compound; symmetry; system; theory; remark; result
amorphous In-Zn oxide (In:Zn = 1:3); -; "H atom (neighbours Zn at 1.67 Å (which has 3 O), Zn at 1.74 Å (2 O); nearest O at 2.88 and 2.91 Å) at an O vacancy holding two H (charge 0; as two H on metals; the missing O was bonded to 4 Zn; nearest metals Zn at 1.7 Å, Zn at 2.0 Å, Zn at 2.5 Å, Zn at 3.1 Å and Zn at 3.4 Å)"; HSE06 on r2SCAN geometries; "such values missed their lab check, which had only other elements; a learned potential made the glass; includes a lasting rearrangement of the glass"; "nuclear quadrupole coupling constant C_Q of ²H 0.046 MHz; EFG asymmetry parameter η 0.85"
SiO2 (amorphous, 4.1 surface OH per nm²); -; "N atom (bonded to O and Si of the surface; accepting an H bond from O) of adsorbed atomic N, adsorbate coverage of 0.69 per nm²"; r2SCAN ΔSCF on r2SCAN+rVV10 geometries; "not checked against measurements; one small patch, and a learned potential made the glass; the surface is metastable, as it has a lower form; a bond of the surface opens; about the mean of a spin-split line"; N 1s CLS in the initial-state approximation, relative to N bonded to 3 H in an isolated NH3 molecule 2.78 eV
amorphous Ga-Zn oxide (Ga:Zn = 5:1); -; "Ga atom (bonded to 4 O; 2.51 Å from the defect) at an O vacancy (charge +2; the missing O was bonded to 3 Ga; nearest metals Ga at 2.2 Å, Ga at 2.4 Å, Ga at 2.5 Å, Ga at 2.5 Å and Ga at 2.8 Å)"; HSE06 on r2SCAN geometries; "such values missed their lab check; a learned potential made the glass; includes a lasting rearrangement of the glass"; C_Q(⁷¹Ga) -22.4 MHz
threefold-coordinated C atom on a top-layer Si site (three C neighbors, one dangling bond) near the polar 4H-SiC/SiO2 interface in model 4; -; 0.9 Å into the 4H-SiC from interface 1, the Si face, (0001), of 4H-SiC against SiO2, total charge -1, reaction: C-H → bare C + H in a nearby bond; r2SCAN; "one path at one site in one model; the bonds that change differ from those named; the same calculation in HSE06 missed its lab check"; energy of the transition state relative to the neutral passivated site alone and an electron at the conduction edge of 4H-SiC 4.89 eV
GaAlAs2 (P-4m2) with S on 1.56% of the As sites (3.4×10²⁰ cm⁻³); -; ordered alloy, periodic array of neutral dopants, at the undoped r2SCAN lattice, no spin-orbit coupling; r2SCAN; "not checked against measurements; the sampled k-points may miss some valleys"; height of the Fermi level above the conduction band bottom in the undoped crystal with the same free-electron density and a uniform neutralising background 0.355 eV
tantalum diboride (TaB2); P6/mmm, No. 191; O diffusing interstitially, rate-limiting transition state for 3D diffusion, O with 2 B and 3 Ta neighbors; r2SCAN; the real crystal is probably full of vacancies, unlike this ideal one; "lower O vibrational frequency ħω normal to the jump path in a rigid host lattice 84 meV; ħω of O (stiffer of two modes perpendicular to the path, fixed host) 84 meV"
the reaction AlH(CH3)2* + NiCl2* → AlH(CH3)2Cl* + NiCl* on Al-terminated NiAl(100); -; -; harmonic transition-state theory on rev-vdW-DF2; "this method missed its lab check on barriers; a bond is so stretched that an adsorbate may be little more than its pieces"; log10(k_rev/s⁻¹) at 300 °C, per site at unit coverages 9.9
reaction SiH2Cl2* → SiHCl2* + H* on Si-terminated CoSi2(111) precovered with 2.7 Me-amd per nm²; -; 1.49 nm² cell, Me-amd: N,N'-dimethylacetamidinate; harmonic transition-state theory on r2SCAN+rVV10//rev-vdW-DF2; "the same calculation in rev-vdW-DF2 missed its lab check on clean surfaces' barriers; the layer rearranges into a lower form than its reference; the layer has a lower arrangement that the search missed"; log10(k_rev/s⁻¹) at 300 °C, per site at unit coverages 4.1
wurtzite GaN co-doped with Be (4.17% of cation sites) and Hf (4.17% of cation sites); -; cell and ions relaxed to zero stress, single Ga44Be2Hf2N48 SQS cell; PBEsol; not checked against measurements; longitudinal acoustic velocity along c (open circuit) 7.64 km s⁻¹
O_i in a-In-Ga-Zn-O (In:Ga:Zn = 2:1:3); -; at a site where it rests at charge 0 as a peroxide ion, with O bonded to Zn at 1.98 Å, Zn at 2.06 Å, Zn at 2.07 Å, and O bonded to Zn at 1.92 Å, In at 2.20 Å; HISS; "a learned potential made the glass; not checked against measurements, and a related check on crystals missed; a single hole may be bound too weakly; one site in one model"; "E_CBM - E(0/−) 0.69 eV; E_CBM - E(−/2−) 1.62 eV; E(0/−) - E_VBM 2.46 eV; E(−/2−) - E_VBM 1.52 eV"
N on O's site with added H near the interface of amorphous SiO2 on amorphous InGaZnO4; -; 6.3 Å into the amorphous InGaZnO4 from interface 2; HISS; "one site in one model; a metastable level in HSE06; the glass itself may hold the carrier; includes a wider rearrangement of the stack; an unsure charge correction; the same calculation in HSE06 missed its lab check"; ε(+2/+1) − E_VBM, a-InGaZnO4 3.44 eV
As on In's site near the interface of HfO2 on In-terminated InAs(001); -; 0.9 Å into the InAs from interface 2, the lower cation-terminated (001) face of InAs against HfO2, at a site bonded to 2 As + 2 O; HSE06; "one site in one model; one charge is only metastable; this method missed its lab check; includes rebonding"; "vertical charge transition level above the InAs VBM (charge +1 → +2) 0.09 eV; E_relax after vertical transition (+1 → +2) 0.71 eV; ΔQ (+2/+1) 6.9 amu^½ Å"